Computed values

Calculations on a substitutional titanium impurity at the aluminum site (Ti_Al) in Al₃Sc (Pm3̄m, #221) with PBEsol (remark: not checked against measurements; it's magnetic in only some functionals) yield a formation energy relative to that of Ti's most stable site (extreme Al-rich limit, where a native defect costs no energy) of 2.93 eV, a formation energy relative to that of Ti's most stable site (extreme Sc-rich limit, where a native defect costs no energy) of 0.00 eV and a formation energy relative to that of Ti's most stable site (chemical potentials midway between their two extremes) of 1.24 eV.
Calculations on a substitutional titanium impurity at the nickel site (Ti_Ni) in NiAl (Pm3̄m, #221) with RPBE (remark: not checked against measurements; it's magnetic in only some functionals) yield a formation energy relative to that of Ti's most stable site (extreme Ni-rich limit, where a native defect costs no energy) of 2.32 eV, a formation energy relative to that of Ti's most stable site (extreme Al-rich limit, where a native defect costs no energy) of 0.50 eV and a formation energy relative to that of Ti's most stable site (chemical potentials midway between their two extremes) of 1.41 eV.